Computed values

gaseous O3, name: ozone by binary-encounter-Bethe (BEB) theory on G0W0 levels//ωB97X-D3(BJ) (remark: this method missed its lab check; spin-contaminated) -> maximum total EI cross section 4.44 Å²
amorphous ternary oxide containing indium and gallium in a mole ratio of 1 to 1, O atom (bonded to 4 In; 2.52 Å from the defect) at an O vacancy holding one H (charge -1; as H on metal; the missing O was bonded to 4 In; nearest metals In at 2.0 Å, In at 2.1 Å, In at 2.3 Å, In at 2.4 Å and In at 3.8 Å) by r²SCAN (remark: not checked against measurements; a learned potential made the glass; it may ionize in a larger cell; metals trap two of the electrons, and in HSE06 such forms are almost never as stable as charge +1; without the cell's charged background, about 0.2 eV higher per unit of positive charge; with the core hole its sign may differ) -> O 1s XPS binding energy shift (initial-state approximation) referenced to the mean of all O sites in the defect-free film 0.25 eV, change in the atom's initial-state O 1s binding energy on introducing the defect 0.23 eV
Zn-Hf co-doped wurtzite AlN with 16.7% Zn and 16.7% Hf on the cation sites, (0001) film, ε_xx = ε_yy = +3%, single SQS cell (Al32Zn8Hf8N48), lowest unconstrained switching pathway found, 48 f.u. switched by DFT-LDA (remark: not checked against measurements) -> switching barrier E_b 56.1 meV per formula unit
the aqueous oxidation of the Si-Si bond of SiH2(OH)-SiH3 (a cluster model of silicon) by H2O2 with HCl, 3 further explicit waters, etchant at 1 mol/L, its parts already together, multistep oxidation by LC-ωPBE-D3(BJ)/SMD//B3LYP-D4 (remark: this method missed its lab check) -> reactant-complex free energy at 25 °C, referenced to the free reactants 20.1 kJ mol⁻¹, Gibbs free energy of the first transition state (Si-O bond formation and H transfer) relative to the separated reactants at 25 °C 34.9 kJ mol⁻¹, ΔG(INT1, adduct) at 25 °C relative to separated reactants 35.0 kJ mol⁻¹, Gibbs free energy of the second intermediate (adduct) relative to the separated reactants at 25 °C 42.5 kJ mol⁻¹, Gibbs energy of the third transition state relative to the separated reactants (2 Si-O bonds form, Si-Si breaks, O-O breaks and H transfer, 25 °C) 112.5 kJ/mol, relative free energy of the product complex (PC) at 25 °C, with the sum of the isolated reactants set to zero -521.4 kJ mol⁻¹
siloxane-bridged α-quartz SiO2(0001) with 4.9 HF/nm² adsorbed on the bare surface, removal of one surface atom as H2O(g), 1.44 nm^2 surface supercell by HSE06//r2SCAN+rVV10 (remark: not checked against measurements; a rebuilt layer, which a real surface needn't reach; an upper bound) -> removal energy at the easiest site found, with any ligands taken from the surface 1.25 eV
substitutional Mo on the Si site at the Si-terminated CoSi2(111)/β-Si3N4(0001) coincidence interface, one solute per 0.49 nm² of interface, lattice-matched at 4:1 surface cells with a 0° twist, mismatch strain of -1.2% and -1.2% taken up by Si3N4 by GGA-PBEsol (remark: the same calculation in r2SCAN missed its lab check; an idealized interface, with no sites tried inside the Si3N4; depends on the coverage, as the cell is narrow; the fracture surfaces are metastable) -> change in ideal work of separation per segregant atom, Rice-Wang thermodynamic model, segregant on the CoSi2 fracture surface (negative if embrittling) -0.28 eV
zinc blende AlN with Li on 8.33% of the cation sites and Si on 16.7% of the cation sites, stress-free, one quasi-random Al36Si8Li4N48 cell by DFT-LDA (remark: not checked against measurements) -> lattice parameter a 4.316 Å
a shorted capacitor of tetragonal (P4mm) PbZr0.5Ti0.5O3 (001) between Ni-ended NiAl(001) electrodes, 16 cation planes thick, ending in (Zr,Ti)O2 below and PbO above, ordered alloy, CsCl-type NiAl strained to fit the film, abrupt single-domain model, polarized toward the top interface, planes counted from the interface that the polarization points away from by r2SCAN+rVV10 (remark: not checked against measurements) -> out-of-plane polar displacement of cations relative to anions in cation layer 1 0.35 Å, out-of-plane polar displacement of cations relative to anions in cation layer 2 0.41 Å, out-of-plane polar displacement of cations relative to anions in cation layer 3 0.34 Å, out-of-plane polar displacement of cations relative to anions in cation layer 4 0.45 Å, out-of-plane polar displacement of cations relative to anions in cation layer 5 0.34 Å, out-of-plane polar displacement of cations relative to anions in cation layer 6 0.45 Å
α-Al2O3 in R-3c, Re on Al's site, net spin 2 μB at charge 0 and 1 μB at charge -1 by r²SCAN (remark: a lower electronic state was found; the carrier changes its orbital on the way; from an extrapolated curve; such barriers missed their lab check, and real ones can be far lower) -> ΔE_b for electron capture, q = 0 (classical, from potential energy curves along the configuration coordinate) 0.13 eV
amorphous InGaZnO4 (cooled at 270 K/ps), Zn atom (neighbours O at 1.86, 1.88 and 2.00 Å; nearest metal In at 2.82 Å; 4.59 Å from the defect) at an O vacancy holding one H (charge 0; as H on metal; the missing O was bonded to 1 In and 2 Ga; nearest metals Ga at 1.7 Å, Ga at 1.7 Å, Zn at 2.9 Å, In at 3.4 Å and Zn at 3.5 Å) by LAK on r2SCAN geometries (remark: not checked against measurements; a learned potential made the glass; the isotropic part lacks core polarization; this form is never the stable one in HSE06) -> a_iso(⁶⁷Zn) 88.0 MHz, smallest-magnitude principal value of the ⁶⁷Zn hyperfine tensor 75.0 MHz, ⁶⁷Zn hyperfine principal value (intermediate in magnitude) 80.0 MHz, ⁶⁷Zn HFC tensor principal value of greatest magnitude 108 MHz
MgAl2O4 spinel in Fd-3m, Sb on Al's site, with the pure elements as reservoirs by rev-vdW-DF2 with HSE06 band edges (remark: an unsure finite-size correction; not checked against measurements) -> defect formation energy at mid-gap 7.28 eV, lowest-formation-energy charge state at midgap 2 e
β-Si3N4(0001) surface with 6.0 NH2 groups and 6.0 NH groups per nm², etch step (*N)2(*NH)Si(OCH3) + HF(g) → (*N)2SiF(OCH3)···*NH2 (HF adding across the Si-N back bond (to *NH)), supercell cross-section 1.50 nm² by r2SCAN+rVV10 (remark: this method missed its lab check on barriers) -> activation energy from the adsorbed state 1.45 eV
reaction CH2CCH(CH2)O* + O* → CH2CH(O)CCH* + OH* on the Rh(100) surface by RPBE//rev-vdW-DF2 (remark: a lower path, on which other bonds change too, may exist) -> reaction barrier referenced to the separately adsorbed reactants 1.09 eV
TiAlN2 in I41/amd, No. 141, interstitial tantalum diffusion, alloy with an ordered atomic arrangement by r²SCAN (remark: not checked against measurements; a lower path may be missing) -> 3D migration barrier 3.64 eV, highest saddle-point energy along the Ta diffusion path relative to bulk Ta 12.68 eV
H_i near the SiO2/GaN(1-100) interface, 1.9 Å inside a-SiO2 from interface 2, coordinated by 1 O (q = +1) or 1 Si (q = -1) by r²SCAN (remark: one site in one model; shallow levels aren't counted) -> stable charge state q for E_F anywhere in the GaN band gap 1 e
the reaction MoF5* → MoF4* + F* on Mo(110) precovered with 10.7 Si per nm², 1.12 nm² cell by r2SCAN+rVV10//rev-vdW-DF2 (remark: the same calculation in rev-vdW-DF2 missed its lab check on clean surfaces' barriers) -> transition-state energy relative to the gas-phase reactant -3.11 eV, change in transition-state energy from the clean surface, with both energies relative to the gas 1.33 eV
the reaction NiHCl* + H* → NiCl* + H2* on Al-terminated Ni2Al3(10-11) by optB88-vdW//rev-vdW-DF2 (remark: the same calculation in rev-vdW-DF2 missed its lab check; the saddle is only one stage's, and another may be higher; DFT didn't follow the whole path) -> reaction barrier referenced to the separately adsorbed reactants 0.92 eV
solid Zr(C8H13O3)4 (C8H13O3 has SMILES CC([O-])=CC(=O)OC(C)(C)C), molecular crystal, sp. gr. I41/a, Z(primitive) = 2 by r2SCAN+rVV10//rev-vdW-DF2 (remark: the same calculation in rev-vdW-DF2 missed its lab check on differences between like compounds; melting and decomposition are ignored; a very soft mode may overstate the entropy and pressure) -> decimal logarithm of the saturated vapour pressure in Pa at 200 °C -0.8, decimal logarithm of the saturated vapour pressure in Pa at 250 °C 1.3
V_O defect in the interface region of GeO2 on Ge(111), at a depth of 2.3 Å in amorphous GeO2 from interface 1, 2-fold coordinated by Ge by r²SCAN (remark: one site in one model; one charge is only metastable; the same calculation in HSE06 missed its lab check) -> Fermi energy relative to the Ge VBM at which charge states +2 and +1 are equally stable -0.61 eV, Fermi energy relative to the Ge VBM at which charge states +2 and 0 are equally stable -0.84 eV, Fermi energy relative to the Ge VBM at which charge states +1 and 0 are equally stable -1.07 eV
4H-SiC in P63mc, No. 186, chlorine–phosphorus defect pair (ClC–PSi), 4H polytype, charge -1, spin 1/2, on the hexagonal site of C and the quasi-cubic site of Si, about C1 symmetry, nucleus: C with 4 Si at 1.84 to 1.89 Å, 1.84 Å from the atom with the most spin by DD-PBE0 on HSE06 geometries -> N↑ − N↓ in the atom's Voronoi cell 0.034 electrons
HfO2/SiO2/Si0.75Ge0.25(001) (channel strained to Si), O atom (bonded to 1 H at 0.98 Å, 1 Si at 1.70 Å and 1 Hf at 2.19 Å; bonded to the added H; 2.3 Å into the amorphous SiO2 from the SiO2/HfO2 interface nearest the channel's lower face) at interstitial H (charge +1; 2.8 Å into the amorphous SiO2 from the SiO2/HfO2 interface nearest the channel's lower face) in a stack by r2SCAN ΔSCF on HSE06 geometries (remark: atoms' shifts narrowly missed their lab check; one small model of the interface; the alloy is an ordered stand-in) -> ΔE_B(O 1s) relative to the average inside the defect-free amorphous SiO2 on the upper channel surface 1.60 eV
reaction H2* → 2 H* on Al/Co-terminated CoAl(110) precovered with 14.3 Al per nm², cell cross-section 0.91 nm^2 by r2SCAN+rVV10//rev-vdW-DF2 (remark: the same calculation in rev-vdW-DF2 missed its lab check on clean surfaces' barriers; an adsorbed state may be short-lived; the slab's lower magnetic state isn't used) -> activation energy from the adsorbed reactant 0.63 eV
wurtzite ZnO in P63mc, No. 186, fluorine–vacancy defect pair (FO–VZn), N↑ − N↓ equivalent to 1 μB at q = 0 and 0 μB at q = -1 by DD-r2SCAN -> trap level E_t − E_v (-1/0) 1.27 eV, trap depth E_c − E_t (-1/0) 2.08 eV
amorphous In-Zn oxide (In:Zn = 5:1), O atom (of those within 4 Å) whose 1s level changes most at interstitial H (charge -1) by r2SCAN ΔSCF (remark: not checked against measurements; a learned potential made the glass; without the cell's charged background, about 0.2 eV higher per unit of positive charge; some sites aren't minima in HSE06; some sites include a lasting rearrangement of the glass; most sites probably have a lower form) -> O 1s ⟨ΔE_b⟩ over 30 sites (zero at the mean O binding energy of the film without defects) -0.28 eV, O 1s BE shift vs. the defect-free film's O mean (lowest of 30 sites) -0.99 eV, shift in O 1s core-electron binding energy (ΔCEBE) from the O average of the film without defects, maximum of 30 sites 0.41 eV, mean O 1s binding energy of the 11 sites bound to 3 In minus that of all O atoms in the defect-free film -0.51 eV, O 1s core-level binding energy shift relative to the O average in the defect-free film, averaged over the 9 sites bonded to 3 In and 1 Zn -0.12 eV, mean O 1s binding energy of the 7 sites bound to 4 In minus that of all O atoms in the defect-free film -0.13 eV
fluorinated monoclinic HfO2(-111) at a coverage of 18.3 F nm⁻², one impact of a neutral 5 eV Cl atom, 0° incidence (along the normal), aimed 0.1 Å from the top Hf atom, passing an F 1.8 Å above the top at 0.54 Å and an Hf at the top at 0.10 Å, slab temperature 0 K, depths from the uppermost host atom, positive into the slab by r2SCAN molecular dynamics (remark: the total energy wasn't well conserved; one trajectory, not a mean) -> increase in potential energy at t = 609.6 fs 1.36 eV
oxidation by H2O2(aq) combined with F⁻ of the silicon-germanium bond in the SiH(GeH3)(OH)-GeH3 cluster used to model SiGe, 3 extra waters included explicitly, relative to the preassociated etchant at 1 M, multistep oxidation path by ωB97M-V/C-PCM//B3LYP-D4 (remark: this method missed its lab check; the change with temperature is unreliable; ωB97M-V's barriers for Ge and SiGe are far above those from measured etch rates) -> log10 of the reaction rate per bond in 1/s from the Eyring equation at 80 °C with the preassociated etchant complex at 1 M 2.5
slab model of the monoclinic Hf0.5Zr0.5O2 (001) surface (P21/c, free-standing, 6 cation layers), Hf and Zr on alternating planes, 2×1 lateral cell, bare faces, 2 Sc_Hf + 1 V_O in each 53 Å² cell, dopants in the first subsurface cation plane of the face that had the lower vacuum level prior to doping by r2SCAN on r2SCAN+rVV10 geometries (remark: the same calculation in r2SCAN+rVV10 missed its lab check) -> segregation energy relative to the film centre, negative if favourable -0.117 eV per Sc
pre-reactive complex in the gas-phase reaction of RhCl3 with (CH3)3CNH2 forming Rh((CH3)3CNH)Cl2 and HCl, singlet state by PW6B95-D3(BJ)//ωB97X-D3(BJ) (remark: not checked against measurements; a ground state's spin is unsure) -> relative enthalpy at 298 K (vs. separated reactants) -176.3 kJ mol⁻¹
reactant complex of the gas-phase reaction Mo(cyclo[CH2CHCHCHCHCHCH])(CO)2 + Si(OH)(OSiH3)3 → MoH(OSi(OSiH3)3)(cyclo[CH2CHCHCHCHCHCH])(CO)2, singlet; second reactant: a molecular model of a lone silanol; surface modeled: silica by PBE0-D3(BJ)//ωB97X-D3(BJ) (remark: not checked against measurements) -> relative enthalpy at 298 K (vs. separated reactants) -137.9 kJ mol⁻¹
H-transfer step from adsorbed CH3C(CH)OH to the Ir(100) surface, CH3C(CH)OH* → CH3C(C)OH* + H* by optB88-vdW//rev-vdW-DF2 (remark: not checked against measurements) -> ΔE_r (each adsorbed species calculated separately) -0.46 eV
diamond cubic Si in Fd-3m, Pt on Si's site next to Te on Si's site, charge +1, spin 1/2, about Cs symmetry, nucleus: Si with 4 Si at 2.35 to 2.37 Å, 3.88 Å from the atom with the most spin, mean of 2 alike by DD-PBE0 on HSE06 geometries -> N↑ − N↓ in the atom's Voronoi cell 0.042 electrons
Na2Si2O5 glass, one H2O molecule, at one cell's bottleneck, in a ring of 1 Na, 5 Si and 6 O atoms, centred 2.21 Å from the nearest atom of the undisturbed glass, closest contact H to O 1.58 Å by rev-vdW-DF2 on r2SCAN+rVV10 geometries (remark: not checked against measurements; a learned potential made the glass; for the intact gas, which may also react with the glass; a lower path may be missing) -> energy barrier for permeation from the gas phase to the highest saddle point on the most favourable path through the glass 0.27 eV, activation energy for diffusion, from the most stable site to the top of the easiest path through the glass 1.40 eV